Calculated properties

According to rev-vdW-DF2, C3H9Br2IS (C2/c) has a calculated smallest direct gap of 2.436 eV.
At the DD-RSH-CAM level, KYbO2 (R-3m) (on the lattice of RbYbO2) (remark: 4f levels left out) shows a calculated smallest direct gap of 6.566 eV.
According to r2SCAN, orthorhombic AsCd2Cs4Mg2Sb3 (Fmm2) (under 2 GPa) has a calculated smallest direct gap of 0.716 eV.
According to PBEsol+D3(BJ), C4H6N6Se3 (C2/c) has a calculated smallest direct gap of 1.286 eV.